DFT results

formula & symmetry & method & remark & E$_f$ [eV per atom] \\
\hline
BST 50/50 & #25 & DFT-PBE & - & -3.13 \\
Al$_2$CuTi & #31 & DFT-PBEsol & - & -0.30 \\
GeSb2STe3 & Imm2 & DFT (LDA) & doubtful: it includes the strain energy of another functional's geometry & 0.01 \\
AlInCd$_2$O$_5$ & #194 & DFT-PBEsol & - & -1.71 \\
Al$_6$Cu$_2$Ru & #63 & PET-MAD-S 1.6 (machine-learned potential) & - & -0.25 \\
TiTaSi2 & Pmm2 & WC & doubtful: it includes the strain energy of another functional's geometry & -0.44 \\
Cs2Ag2SiGeO6 & C2 & DFT-PBE & doubtful: it includes the strain energy of another functional's geometry & -1.51 \\
In5AlSbPAs4 & Pm & DFT (LDA) & doubtful: it includes the strain energy of another functional's geometry & -0.18 \\
chromium aluminium carbide MAX phase & - & DFT-r2SCAN & - & -0.07 \\
TiSiC$_2$ & #186 & rev-vdW-DF2 & - & -0.13 \\
ordered GaTe$_{0.6}$S$_{0.4}$ & #139 & PET-OMAD-S (machine-learned potential) & - & -0.27 \\
PtNbSe$_4$ & #10 & DFT-r2SCAN & doubtful: it includes the strain energy of another functional's geometry & -0.56 \\
AgW$_3$ & #10 & RPBE & doubtful: it includes the strain energy of another functional's geometry & 0.49 \\
TiHf2NbSi4 & Pmmm & PET-OMat-S (machine-learned potential) & - & -0.43 \\
2H-Si$_{0.5}$Ge$_{0.5}$ & - & DFT-r2SCAN & - & 0.03 \\
TiSi$_2$TaC$_4$ & #156 & BLYP & doubtful: it includes the strain energy of another functional's geometry & -0.16 \\
Ag$_3$IrTi$_4$ & #123 & MACE-MPA-0 (machine-learned potential) & - & -0.12 \\
Cs$_6$OBr$_4$ & #167 & DFT-PBE & - & -1.65 \\
RuTaO4 & Cmmm & DFT (LDA) & - & -2.29 \\
copper(I) gallium oxide & #160 & DFT-PBE & doubtful: it includes the strain energy of another functional's geometry & -1.05 \\
AlInCdO$_4$ & #160 & DFT-PBEsol & - & -1.96 \\
Ta3V3C2N & P3 & DFT (LDA) & doubtful: it includes the strain energy of another functional's geometry & -0.82 \\
TaSi$_5$C$_3$Ge$_3$ & #6 & DFT-r2SCAN & doubtful: it includes the strain energy of another functional's geometry & 0.32 \\
ordered PbS$_{0.8}$Te$_{0.2}$ & #87 & DFT (LDA) & - & -0.53 \\